| Compound | Symmetry | Case | Theory | Remark | Calculated band gap [eV] | measured |
|---|---|---|---|---|---|---|
| NdMnSbO | #129 | - | r2SCAN meta-GGA | 4f levels left out | 0.62 | - |
| CaPdF<sub>4</sub> | #140 | - | HSE06 hybrid DFT | - | 3.43 | - |
| GeSi<sub>2</sub>O<sub>6</sub> | #96 | - | r2SCAN meta-GGA | - | 5.48 | - |
| Fe<sub>2</sub>ScOsO<sub>8</sub> | #65 | - | r2SCAN+U | - | 0.38 | - |
| MgPtPb | Pnma | - | r2SCAN meta-GGA | - | 0.00 | - |
| Li<sub>6</sub>NBr<sub>3</sub> | #225 | - | HSE06 hybrid DFT | - | 3.42 | - |
| cadmium silicon phosphide (CdSiP<sub>2</sub>) | #122 | - | HSE06 hybrid DFT | - | 2.02 | band gap 2.2 eV (chalcopyrite, 0 K) |
| LuCuMgTe3 | R3m | - | HSE06 hybrid DFT | - | 1.22 | - |
| Zn(OH)2·3H2O | P1 | - | r2SCAN+rVV10 | - | 4.11 | - |
| Cs<sub>2</sub>Be<sub>3</sub>S<sub>4</sub> | #72 | - | HSE06 hybrid DFT | - | 3.94 | - |
| Ba2Cd2As3 | C2/m | - | HSEsol | - | 0.61 | - |
| Rb2SiF6 | P-3m1 | - | HSE06 hybrid DFT | - | 9.69 | - |
| La<sub>2</sub>Cd<sub>3</sub>Cl<sub>12</sub> | #147 | ISPIN = 1 | r2SCAN+rVV10 | - | 3.68 | - |
| PtSnBr<sub>6</sub> | #1 | - | HSE06 hybrid DFT | - | 1.47 | - |
| CaSbO<sub>2</sub>Br | #11 | - | r2SCANh | - | 4.22 | - |
| rubidium aluminium sulfate (RbAl(SO<sub>4</sub>)<sub>2</sub>) | #164 | - | r2SCAN meta-GGA | - | 6.51 | - |